Calculated properties

Within DFT-LDA, Ru2CuNi (space group P3m1) is found to have an energy of formation of 0.13 eV/atom.